crystal	case	method	remark	polar cation–anion offset (out of plane, cation plane no. 2) [Å]	polar cation–anion offset (out of plane, cation plane no. 3) [Å]	polar cation–anion offset (out of plane, cation plane no. 4) [Å]	polar cation–anion offset (out of plane, cation plane no. 5) [Å]	polar cation–anion offset (out of plane, cation plane no. 6) [Å]	polar cation–anion offset (out of plane, cation plane no. 7) [Å]
short-circuited Mo(110)/Pca2_1-ZrO2(001)/Mo(110) heterostructure	8 cation planes thick, bcc Mo strained to fit the film, abrupt single-domain model, polarization counted from cubic fluorite, with 1/2 O removed for each outermost cation at its top interface, polarized toward the top interface, planes counted from the interface that the polarization points away from	r2SCAN+rVV10	not checked against measurements	0.25	0.27	0.27	0.27	0.28	0.27
metal-ferroelectric-metal stack of (001)-oriented Pca2_1 HfO2 and Co-terminated CoSi2(001) at zero bias	8 cation planes thick, fluorite-type CoSi2 strained to fit the film, abrupt single-domain model, polarization counted from cubic fluorite, polarized from bottom to top, with one O moved from the film's outermost layer into the electrode at the bottom interface, one per 52 Å², neutral cell, planes counted from the interface that the polarization points away from	r2SCAN+rVV10	not checked against measurements; the electrode is strained by up to 5.6%	0.40	0.37	0.37	0.37	0.38	0.40
orthorhombic (Pca2_1) Hf0.5Zr0.5O2(001) ferroelectric capacitor with Ta-terminated TaN(111) electrodes at zero bias	8 cation planes thick, ordered alloy, rock-salt TaN strained to fit the film, abrupt single-domain model, polarization counted from cubic fluorite, with 1/2 O removed for each outermost cation at its top interface, polarized away from the top interface, planes counted from the interface that the polarization points away from	r2SCAN+rVV10	not checked against measurements; an electrode reconstructed	0.29	0.31	0.31	0.31	0.32	0.31
short-circuited Mo(110)/Pca2_1-Hf0.5Zr0.5O2(001)/Mo(110) heterostructure	8 cation planes thick, ordered alloy, bcc Mo strained to fit the film, abrupt single-domain model, polarization counted from cubic fluorite, with W in place of the metal of the electrode's first plane at its top interface, polarized toward the top interface, planes counted from the interface that the polarization points away from	r2SCAN+rVV10	not checked against measurements	0.29	0.30	0.30	0.31	0.31	0.31